Computed values

compound; space group; case; functional; remark; result
Ag5Cu; #164; -; DFT (LDA); -; density of states N(E) averaged over approximately E_F ± 0.2 eV 0.272 states/eV per atom
La2Rh3Ge; #194; (10-10) face, 4.9 Å thin film; DFT (r2SCAN); -; density of states N(E) averaged over approximately E_F ± 0.2 eV 1.002 states/eV per atom
CaPd2GaGe; #129; (100) face, 6.2 Å thin film; DFT (r2SCAN); -; density of states N(E) averaged over approximately E_F ± 0.2 eV 0.651 states/eV per atom
Zr2Co2Al; #127; -; DFT (LDA); -; density of states N(E) averaged over approximately E_F ± 0.2 eV 0.967 states/eV per atom
ZrPd2Zn2; P4/mbm; (100) surface, 11.0 Å film; DFT (PBEsol); -; density of states N(E) averaged over approximately E_F ± 0.2 eV 0.694 states/eV per atom
SnAs; P63/mmc; (10-10) surface, 3.4 Å film; DFT (PBEsol); -; density of states N(E) averaged over approximately E_F ± 0.2 eV 0.539 states/eV per atom
Sc3Ir2Cu; #65; -; DFT (r2SCAN); -; density of states N(E) averaged over approximately E_F ± 0.2 eV 0.491 states/eV per atom
Hf3ZnO; #63; (110) face, 6.4 Å thin film; DFT (r2SCAN); -; density of states N(E) averaged over approximately E_F ± 0.2 eV 0.974 states/eV per atom
diindium selenide; #164; (0001) face, 11.1 Å thin film; hybrid DFT (HSE06); -; density of states N(E) averaged over approximately E_F ± 0.2 eV 0.369 states/eV per atom
Sc3Zr; #187; (11-20) face, 9.8 Å thin film; DFT (r2SCAN); -; density of states N(E) averaged over approximately E_F ± 0.2 eV 1.629 states/eV per atom
Y3Ag2In; P4/mmm; (101) surface, 6.8 Å film; DFT (PBEsol); -; density of states N(E) averaged over approximately E_F ± 0.2 eV 0.991 states/eV per atom
Sc6GeTe5; #12; (010) face, 12.2 Å thin film; HSEsol; -; density of states N(E) averaged over approximately E_F ± 0.2 eV 0.491 states/eV per atom
IrGe2; #225; (110) face, 12.5 Å thin film; DFT (PBEsol); doubtful; density of states N(E) averaged over approximately E_F ± 0.2 eV 0.381 states/eV per atom
BaPdBiSb; Cmcm; -; rev-vdW-DF2; -; density of states N(E) averaged over approximately E_F ± 0.2 eV 0.355 states/eV per atom
BaPdAg2In4; R-3m; (10-10) surface, 4.0 Å film; DFT (PBEsol); -; density of states N(E) averaged over approximately E_F ± 0.2 eV 0.713 states/eV per atom
dititanium carbide; -; (100)-cut slab, thickness of about 10 Å, with substitution of the outermost Ti by Ta; rev-vdW-DF2; -; density of states N(E) averaged over approximately E_F ± 0.2 eV 0.788 states/eV per atom
Nb8Mn; #139; (100) face, 19.3 Å thin film; DFT (r2SCAN); -; density of states N(E) averaged over approximately E_F ± 0.2 eV 1.037 states/eV per atom
Au2AgAl; #123; (110) face, 8.7 Å thin film; SOGGA; doubtful; density of states N(E) averaged over approximately E_F ± 0.2 eV 0.334 states/eV per atom
WC-type hafnium monosulfide; #187; -; DFT (r2SCAN); -; density of states N(E) averaged over approximately E_F ± 0.2 eV 0.062 states/eV per atom
YCu2Si2; #139; (100) face, 3.9 Å thin film; DFT (LDA); -; density of states N(E) averaged over approximately E_F ± 0.2 eV 0.382 states/eV per atom
VPt8; #139; -; WC; -; density of states N(E) averaged over approximately E_F ± 0.2 eV 1.030 states/eV per atom
Ba4PtP; -; (001)-cut slab, ~10 Å thick, indexed on the ordered crystal's axes, outermost Pt replaced by Au; DFT (PBEsol); -; density of states N(E) averaged over approximately E_F ± 0.2 eV 1.055 states/eV per atom
MoZn3; #221; -; MS1; -; "density of states N(E) averaged over approximately E_F ± 0.2 eV 0.219 states/eV per atom; avg. Fermi velocity v_F 5.272 10⁵ m/s"
GdRuSi; #129; -; DFT (r2SCAN); -; "density of states N(E) averaged over approximately E_F ± 0.2 eV 0.541 states/eV per atom; spin polarisation in the vicinity of the Fermi level -14.04 %; max. atomic spin moment m_s 6.955 Bohr magnetons"
dihafnium nitride; #58; (001) face, 8.0 Å thin film; BEEF-vdW; -; density of states N(E) averaged over approximately E_F ± 0.2 eV 0.784 states/eV per atom
4H-elemental silver; -; (10-11) face, 6.6 Å thin film; hybrid DFT (HSE06); -; density of states N(E) averaged over approximately E_F ± 0.2 eV 0.272 states/eV per atom
Ca3Zn2Ga; #164; (10-10) face, 13.3 Å thin film; WC; -; density of states N(E) averaged over approximately E_F ± 0.2 eV 0.715 states/eV per atom
SrCaAg; #12; (001) face, 7.2 Å thin film; MS-PBEl; -; density of states N(E) averaged over approximately E_F ± 0.2 eV 0.958 states/eV per atom
La4CuZn; P4/mmm; (110) surface, 5.2 Å film; HSE12; -; density of states N(E) averaged over approximately E_F ± 0.2 eV 0.735 states/eV per atom
Ca2Ni2Ge; -; (100)-cut slab, ~9 Å thick, indexed on the ordered crystal's axes, outermost Ca replaced by Sr; hybrid DFT (HSE06); doubtful; density of states N(E) averaged over approximately E_F ± 0.2 eV 0.473 states/eV per atom
La2Ni3; #64; (110) face, 6.6 Å thin film; vdW-DF; -; density of states N(E) averaged over approximately E_F ± 0.2 eV 0.664 states/eV per atom
Ag2CuAl2; #44; -; r²SCAN+SOC; -; density of states N(E) averaged over approximately E_F ± 0.2 eV 0.285 states/eV per atom